When ZnSnAsP (I212121) is calculated with strained cells' stresses (r2SCAN), the AMSET input longitudinal modulus is 120 GPa. When ZnSbO₂Cl (P2₁/m) is calculated with strained cells' stresses (r2SCAN+rVV10), the AMSET input longitudinal modulus is 89 GPa. When hexagonal GaTe is calculated with strained cells' stresses (r2SCAN+rVV10), the AMSET input longitudinal modulus is 49 GPa. We ran strained cells' stresses (r2SCAN) on In₄Se₃S (P6₃mc) and found that its AMSET input longitudinal modulus is 36 GPa. When Bi₂Ca₂Se₅ (P-3m1) is calculated with strained cells' stresses (r2SCAN+rVV10), the AMSET input longitudinal modulus is 71 GPa. When Bi₂Sr₅O₂ (P4/mmm) is calculated with strained cells' stresses (r2SCAN+rVV10), the AMSET input longitudinal modulus is 85 GPa. When InZn₂AgTe₄ (I-42m) is calculated with strained cells' stresses (r2SCAN+rVV10), the AMSET input longitudinal modulus is 73 GPa. We ran strained cells' stresses (r2SCAN) on GaBa₂GeP (P2₁/m) and found that its AMSET input longitudinal modulus is 51 GPa. We ran strained cells' stresses (r2SCAN+rVV10) on AlGaCu₂Te₄ (I-4) (temperature: 600, bands: hse06, carriers: electrons, doping: 19) and found that its AMSET input longitudinal modulus is 95 GPa. We ran strained cells' stresses (r2SCAN+rVV10) on Sc₂ZnO₄ spinel and found that its AMSET input longitudinal modulus is 275 GPa. When Ga₄Se₃ (Pnnm) (temperature: 300, bands: hse06, carriers: holes, doping: 19) is calculated with strained cells' stresses (r2SCAN+rVV10), the AMSET input longitudinal modulus is 72 GPa. When Li₃N (P6₃/mmc) is calculated with strained cells' stresses (r2SCAN+rVV10), the AMSET input longitudinal modulus is 141 GPa. We ran strained cells' stresses (r2SCAN+rVV10) on Ga₂Sr₃As₄ (C2/c) (temperature: 600, carriers: holes, doping: 19) and found that its AMSET input longitudinal modulus is 88 GPa. When Al₂Cu₂TeS₃ (C2) (temperature: 600, carriers: holes, doping: 19) is calculated with r²SCAN, the AMSET input longitudinal modulus is 123 GPa. When InCsI₂ (P2₁/c) is calculated with strained cells' stresses (r2SCAN+rVV10), the AMSET input longitudinal modulus is 18 GPa. We ran strained cells' stresses (r2SCAN+rVV10) on AlHg₂CuTe₄ (I-4) (temperature: 300, bands: hse06, carriers: holes, doping: 19) and found that its AMSET input longitudinal modulus is 76 GPa.